Computed values

AlScYN3 in Imm2, #44 by GGA-PBEsol (remark: doubtful) => electron effective mass 0.28 m0
PbSn2SiGe4 in Pm, #6 by GFN1-xTB (tight binding) => V/N 28 Å^3/atom
magnesium germanium nitride (MgGeN2) in R3m, #160 by PET-OMat-S (machine-learned potential) => E_form -0.4 eV per atom
Sc2Cs2SO3 in R-3m, #166 by PW91 => calculated E_gap 3.0 eV
ordered Hf0.5Zr0.5O2 in Pc, #7, (001)-plane biaxial strain: -1.5%, cell clamped out of plane by GLLB-SC => electron effective mass 2.28 m0
zinc blende gallium(III) antimonide in F-43m, #216 by HSE => calculated E_gap 0.7 eV; vs measured: band gap 0.72 eV (cubic, 300 K)
GaKSe2 in I-42d, #122, (001)-plane biaxial strain: +1.6% by r²SCAN => εzz (z normal to the (001) plane) -2.295 %
ScAuBr4 in C2/m, #12 by DFT-LDA (remark: doubtful: it includes the strain energy of another functional's geometry) => E_form -1.3 eV per atom
VMnBa2O6 in Pmm2, #25 by GGA-PBE => net spin moment 0.4 μB per atom
ordered KCl0.5Br0.5 in C2/m, #12, under +4.5% shear between [100] and [010] by HSE => calculated minimum direct energy gap 5.830 eV
SrTiO3 in P4/mbm, -1.6% biaxial strain in the (110) plane by rigid-ion Morse (force field) => energy relative to the unstrained structure 5.247 meV atom⁻¹, average of the two in-plane principal stresses (tension taken as positive) -4.465 GPa
ordered Hf0.25Zr0.75O2 in P-4m2, #115 by r2SCANh => calculated minimum direct energy gap 5.538 eV
Zr2LaKO6 in Pmm2, #25, P = 6 GPa by GGA-PBEsol => V/N 13 Å^3/atom
MnRuPd2 in Pmmm by PET-OMat-S (machine-learned potential) (remark: not the ground state) => bulk modulus B 170 GPa
NbRuBa2O6 in P4/mmm, #123 by RPBE => density of states within about 0.2 eV of the Fermi energy 0.253 states/eV per atom, spin polarization around the Fermi energy -44.78 %, largest local spin magnetic moment μ_spin 0.749 μ_B
Hf2MnCuF11 in C2/m, #12 by PBE+U => largest local spin magnetic moment μ_spin 4.700 μ_B
CoBe12 in I4/mmm, #139, (001)-plane biaxial strain: -1% by GGA-PBE => density of states within about 0.4 eV of the Fermi energy 0.166 states/eV per atom
Al5TaC4Si2 in P-3m1, #164 by LAK => density of states within about 0.4 eV of the Fermi energy 0.214 states/eV per atom
Al3P2As in Imm2, #44, -2.25% strain along [001], no Poisson relaxation by GW (G0W0@PBE) => calculated E_gap 2.1 eV
ordered AlAs0.5Sb0.5 in R3m, #160 by GGA-PBE => calculated minimum direct energy gap 0.361 eV
ordered Mg0.5Zn0.5O in P-4m2, #115 by GGA-PBEsol => E_form -2.0 eV per atom
ordered AlTe0.5Se0.5 in R3m, #160 by MACE-MPA-0+D3(BJ) (machine-learned potential) => lowest ω_opt(Γ) (< 0 if imaginary) 59.13 cm^-1
Nb3Ta3CN5 in Cm, #8, (001)-plane biaxial strain: +0.8% by GGA-PBE => density of states within about 0.4 eV of the Fermi energy 0.275 states/eV per atom
Sc2Sb2SeTe5 in Pm, #6 by MACE-MPA-0 (machine-learned potential) (remark: doubtful: it includes the strain energy of another functional's geometry) => E_form -0.7 eV per atom